Computed values

Formula & Space group & Functional & Remark & Result \\
\hline
RbAg2NbCl8 & P-1 & r2SCAN+rVV10 & - & electron effective mass at 5° from the normal to the bc plane 0.81 m_e; effective mass of electrons at an angle of 17° to the crystallographic c axis 1.7 m_e; effective mass of electrons (19° from the normal to the a–c plane) 5.8 m_e \\
tetragonal Nb$_{3}$Pd$_{2}$Cu & P4/mmm, tetragonal & DFT (r2SCAN) & - & average net Bader charge per Nb atom 0.82 e; average net Bader charge per Pd atom -0.89 e; average net Bader charge per Cu atom -0.70 e \\
hexagonal LaNi$_{4}$B & P6/mmm, hexagonal & DFT (r2SCAN) & metallic, and in good metals electrons carry most of the heat & κ$_{e}$ (Wiedemann–Franz, 300 K) 28 W m⁻¹ K⁻¹; Pugh ratio (K/G) 2.17; longitudinal wave speed c$_{L}$ 5.49 km/s; transverse speed of sound 2.93 km/s; Debye sound velocity v$_{D}$ 3.28 km/s; T$_{D}$ 416 K; κ$_{ph}$,min 1.2 W m⁻¹ K⁻¹ \\
monoclinic Sr$_{2}$MgPt$_{2}$In$_{3}$ & Cm, monoclinic & DFT (r2SCAN) & - & DOS(E$_{F}$) (with SOC) 0.40 per eV per atom \\
orthorhombic manganese protactinium tantalum oxide Mn2PaTaO8 & No. 44 & r2SCAN+U & - & electron DOS effective mass 5.5 m_e; 300 K effective density of conduction-band states N$_{C}$ 3.2e+20 per cm³; ΔE to next CB (same spin) 0.19 eV; energy distance to the bottom of the conduction band of opposite spin 1.67 eV; valence-band hole effective mass 1.2 m_e; hole DOS mass m$_{dh}$ 0.98 m_e \\
orthorhombic HfIn$_{2}$ & Cmmm, orthorhombic & DFT (r2SCAN) & - & electronic density of states at the Fermi level N(E$_{F}$) 0.33 per eV per atom \\
orthorhombic Ti$_{2}$NiRh$_{5}$ & Pbam, orthorhombic & DFT (r2SCAN) & - & unscreened free-electron (Drude) plasma energy 4.70 eV; smallest principal Drude plasma energy ħω_p 4.33 eV; lowest plasmon frequency 9.89 eV; α$_{s}$ (opaque sample) 34 %; luminous transmittance of a 10 nm thick film 9 %; spectral extent of optical hyperbolicity 0.00 eV \\
triclinic RuMo$_{2}$S$_{4}$ & P$\bar{1}$, triclinic & DFT (r2SCAN) & - & dE_g/dP -36.8 meV/GPa; computed volumetric deformation potential of the energy gap 1.95 eV; computed logarithmic volume derivative of the minimum direct bandgap 1.95 eV; K 53.0 GPa \\
trigonal TlAlIrO$_{6}$ & P$\bar{3}$1c, trigonal & DFT (r2SCAN) & - & Tl 6s electron count per atom (filled states) 0.8; centre of gravity of the occupied Tl 6s states with respect to the top of the valence band -5.93 eV; Tl 6p electron count per atom (filled states) 0.7; centre of gravity of the occupied Tl 6p states with respect to the top of the valence band -4.11 eV; Al 3p electron count per atom (filled states) 0.6; centre of gravity of the occupied Al 3p states with respect to the top of the valence band -4.58 eV \\
Sr2PtZn6 & P-3m1 & DFT (r2SCAN) & - & Pt 5d electron count per atom (filled states) 9.4; occupied Pt 5d band center relative to the Fermi level -3.12 eV; Zn 3d electron count per atom (filled states) 10; occupied Zn 3d band center relative to the Fermi level -7.45 eV \\
SbH3C2O4F6 & Cc & r2SCAN+rVV10 shifted to the HSE06 gap & - & direct absorption onset at α = 1 μm⁻¹ 5.39 eV; computed optical absorption onset relative to E$_{g}$ 0.11 eV; direct absorption onset at α = 10 μm⁻¹ 6.34 eV; α$_{direct}$ at λ = 589 nm 0.00 per μm; η$_{max}$ of an ideal 0.5 μm thick solar cell (direct transitions only) 0.0 % \\
hexagonal La$_{2}$O$_{2}$(CN$_{2}$) (lanthanum dioxymonocyanamide) & P6$_{3}$/mmc, hexagonal & DFT (r2SCAN) & - & hole eff. mass (ab plane) 23 m_e; hole effective mass along c 0.81 m_e \\
orthorhombic Y$_{4}$Pd$_{3}$Si & Pmm2, orthorhombic & DFT (r2SCAN) & - & interband contribution to ε$_{2}$ at 3 eV 9.5; interband contribution to ε$_{2}$ at 5 eV 6.6 \\
tetragonal MgZrPd$_{2}$Sb$_{2}$ & I$\bar{4}$2d, tetragonal & DFT (r2SCAN) & - & elastic stiffness C11 159 GPa; elastic stiffness C12 84.8 GPa; elastic stiffness C13 82.0 GPa; elastic stiffness C33 157 GPa; elastic stiffness C44 58.2 GPa; elastic stiffness C66 53.6 GPa \\
monoclinic Sr$_{2}$AgTcO$_{6}$ & P2$_{1}$/c, monoclinic & DFT (r2SCAN) & - & nearest-neighbour Tc–O distance 1.88 Å; nearest-neighbour Ag–O distance 2.26 Å; nearest-neighbour Sr–O distance 2.46 Å \\
monoclinic AgNiS$_{4}$ & P2/c, monoclinic & DFT (r2SCAN) & - & small-sphere absorption in water over the 400–700 nm range 14 μm²/μm³; small-sphere absorption in water over the 700–1350 nm range 8.3 μm²/μm³ \\